rhombohedral CdGaAsS (R3m, No. 160), (0001)-plane biaxial strain: +1% / DFT (r2SCAN) / volume 24.3 Å³ per atom
tetragonal LaYCuZn (P4mm, No. 99) / DFT (PBEsol) / elastic constant C13 52.59 GPa / elastic constant C33 88.21 GPa / elastic constant C44 30.46 GPa / Drude plasma energy (mean over directions) 4.105 eV / Drude plasma energy (in the basal plane) 4.247 eV / Drude plasma energy (along c) 3.807 eV
monoclinic HfH2SeS (C2/m, No. 12) / r2SCAN+D3(BJ) / volume 20.0 Å³ per atom
tetragonal Zn2OS (I-42d, No. 122) / DFT (PBEsol) / bulk modulus 106 GPa
orthorhombic ordered GaP0.8As0.2 (Imm2, No. 44) / DFT (r2SCAN) / volume 20.7 Å³ per atom
monoclinic CsC2O2 (C2/m, No. 12), -1.2% [010] uniaxial strain / N12-SX / theoretical band gap 4.28 eV
GaS (R3m), +3% biaxial strain in the (0001) plane / r2SCAN+D3(BJ) / energy relative to the unstrained cell 16.51 meV/atom / mean in-plane stress, positive in tension 4.023 GPa
orthorhombic ordered Sc0.8In0.2N (Immm, No. 71) / PET-OMAD-S (machine-learned potential) (remark: without LO-TO splitting) / top optical phonon 625 cm⁻¹
orthorhombic ordered ZnSe0.25Te0.75 (Pmm2, No. 25) / Stillinger-Weber (force field) / bulk modulus 64 GPa
Nd2AuZnSi2 (P-6m2), at 2 GPa / HSE03 (remark: doubtful: the run may have ended in a false, metastable or unconverged electronic or spin state) / net moment 1.22 μB per atom
orthorhombic HRhS2 (Pmn21, No. 31) / vdW-DF-cx (remark: without LO-TO splitting) / top optical phonon 2451 cm⁻¹
cubic CuAg3 (Pm-3m, No. 221) / r2SCAN+SOC (remark: doubtful) / mean Fermi velocity 10.37 10⁵ m/s
monoclinic BaHBrCl (Pm, No. 6), (001)-plane biaxial strain: +0.5% / DFT (r2SCAN) / longest distance from Ba to its first shell of neighbours 4.061 Å / strain normal to the (001) plane -0.475 %
Li2AlRhO4 (P2/m) / DFT (LDA) / volume 8.5 Å³ per atom
Sr2GaO4 (I4/mmm) / DFT (PBEsol) (remark: doubtful: the average over energy may be far from the value at the Fermi level itself, and can even change the other way) / density of states within about 0.2 eV of the Fermi level 1.354 states/eV per atom
rhombohedral Mg3Ga2O6 (R3m, No. 160) / DFT (r2SCAN) / lattice constant a 3.216 Å / lattice constant c 40.67 Å / density 4.218 g/cm³ / mean distance to the nearest neighbour 1.950 Å
tetragonal Be2Zn3S4Se (I-4m2, No. 119) / hybrid DFT (HSE06) / theoretical band gap 3.87 eV
trigonal HfZr4S3Se7 (P3m1, No. 156), +3% [11-20] uniaxial strain / PBEsol0 / theoretical smallest direct gap 2.039 eV
trigonal TaSi2C3 (P3m1, No. 156) / LDA+SOC / density of states within about 0.2 eV of the Fermi level 0.417 states/eV per atom
orthorhombic Ta2NbB4 (Immm, No. 71) / SevenNet-l3i5 (machine-learned potential) / lowest optical phonon at the zone centre (negative if imaginary) 120.0 cm⁻¹
wolframite-type ScTaO4 (P2/c), +0.75% biaxial strain in the (010) plane / hybrid DFT (HSE06) / lowest optical phonon at the zone centre (negative if imaginary) 116.5 cm⁻¹
tetragonal Ti2ZrVGe2 (P-4m2, No. 115) / PET-MAD-S 1.6 (machine-learned potential) / energy of formation -0.53 eV per atom
tetragonal Ge3Si11 (I-4m2, No. 119) / PET-OMat-S (machine-learned potential) / lowest optical phonon at the zone centre (negative if imaginary) 70.60 cm⁻¹ / mean lattice thermal conductivity at 300 K 46.81 W/(m K) / lattice thermal conductivity across the c axis at 300 K 58.21 W/(m K) / mean lattice thermal conductivity at 300 K with a single isotope of each element 51.87 W/(m K)
tetragonal CdIn2SiN4 (I-42m, No. 121), under 5 GPa / evGW@r2SCAN / theoretical band gap 1.85 eV